With B2GP-PLYP-D3(BJ)//ωB97X-D3(BJ), we obtain for the gas-phase dissociative ionization e⁻ + Hf(OMe)3(OSiMe3) → Hf(OMe)3 + OSiMe3⁺ (rearranged) + 2 e⁻ (remark: not checked against measurements) an E_th (thermochemical, 0 K) of 12.01 eV. With CCSD(T)//ωB97X-D3(BJ), we obtain for the gas-phase dissociative electron attachment e⁻ + ZrCp(NMe2) → ZrCp + NMe2⁻ (remark: not checked against measurements; a ground state's spin is unsure) an E_th (thermochemical, 0 K) of 3.49 eV. With r2SCAN-D4//ωB97X-D3(BJ), we obtain for the gas-phase dissociative ionization e⁻ + MoF5(hmds) → MoF4(hmds)⁺ + F + 2 e⁻ (hmds: bis(trimethylsilyl)amido) (remark: not checked against measurements) an E_th (thermochemical, 0 K) of 11.01 eV. Calculations on the gas-phase ion-pair formation e⁻ + PH2(NiPr2) → PH(NiPr2)⁺ + H⁻ + e⁻ with PBE0-D3(BJ)//ωB97X-D3(BJ) (remark: not checked against measurements) yield an E_th (thermochemical, 0 K) of 8.81 eV. Calculations on the gas-phase dissociative electron attachment e⁻ + Se(NH2)(OtBu) → Se(NH2) + OtBu⁻ with ωB97M-V//ωB97X-D3(BJ) (remark: not checked against measurements) yield an E_th (thermochemical, 0 K) of 0.48 eV. With r2SCAN-D4//ωB97X-D3(BJ), we obtain for the gas-phase electron-impact dissociative ionization TaF₄(NiPr₂) + e⁻ → TaF₃(NiPr₂)⁺ (rearranged) + F + 2e⁻ (remark: not checked against measurements) an E_th (thermochemical, 0 K) of 12.09 eV. Calculations on the gas-phase dissociative ionization e⁻ + Y(OH)(OEt)2 → Y(OEt)2 + OH⁺ + 2 e⁻ with CCSD(T)//ωB97X-D3(BJ) (remark: not checked against measurements) yield an E_th (thermochemical, 0 K) of 18.22 eV. With CCSD(T)//ωB97X-D3(BJ), we obtain for the gas-phase dissociative electron attachment e⁻ + GaPhCl2 → GaPhCl⁻ + Cl (remark: not checked against measurements) an E_th (thermochemical, 0 K) of 2.21 eV. With ωB97M-V//ωB97X-D3(BJ), we obtain for the gas-phase dissociative ionization e⁻ + MgCp(OSiMe3) → MgCp + OSiMe3⁺ (rearranged) + 2 e⁻ (remark: not checked against measurements) an E_th (thermochemical, 0 K) of 11.00 eV. With ωB97M-V//ωB97X-D3(BJ), we obtain for the gas-phase dissociative ionization e⁻ + CoF(iPr-amd) → Co(iPr-amd) + F⁺ + 2 e⁻ (iPr-amd: N,N'-diisopropylacetamidinato) (remark: not checked against measurements) an E_th (thermochemical, 0 K) of 23.06 eV. With CCSD(T)//ωB97X-D3(BJ), we obtain for the gas-phase dissociative ionization e⁻ + GeMe2(tBu) → GeMe2 + tBu⁺ + 2 e⁻ (remark: not checked against measurements; a structure keeps a stray imaginary mode) an E_th (thermochemical, 0 K) of 8.61 eV. With PBE0-D3(BJ)//ωB97X-D3(BJ), we obtain for gas-phase dissociative attachment (e + Co(CF₃)(CO)₃ → CF₃⁻ + Co(CO)₃) (remark: not checked against measurements; the double hybrid and the other functionals disagree; a ground state's spin is unsure) an E_th (thermochemical, 0 K) of 0.30 eV. Calculations on the gas-phase ion-pair formation e⁻ + BMe2(dmp) → BMe(dmp)⁺ + CH3⁻ + e⁻ (dmp: 3-dimethylaminopropyl) with PBE0-D3(BJ)//ωB97X-D3(BJ) (remark: not checked against measurements) yield an E_th (thermochemical, 0 K) of 8.12 eV. With PBE0-D3(BJ)//ωB97X-D3(BJ), we obtain for the gas-phase ion-pair formation e⁻ + GaCl2(hmds) → GaCl(hmds)⁺ + Cl⁻ + e⁻ (hmds: bis(trimethylsilyl)amido) (remark: not checked against measurements) an E_th (thermochemical, 0 K) of 7.19 eV. With B2GP-PLYP-D3(BJ)//ωB97X-D3(BJ), we obtain for the EI channel yielding rearranged [N(Si(CH3)3)2]⁺ and neutral TeH from gas-phase TeH(N(Si(CH3)3)2), with 2 electrons outgoing (hmds: bis(trimethylsilyl)amido) (remark: not checked against measurements) an E_th (thermochemical, 0 K) of 7.94 eV. With B2GP-PLYP-D3(BJ)//ωB97X-D3(BJ), we obtain for the gas-phase dissociative ionization e⁻ + Pt(CO)3(py) → Pt(CO)3 + pyridine⁺ + 2 e⁻ (py: pyridine) (remark: not checked against measurements) an E_th (thermochemical, 0 K) of 9.58 eV.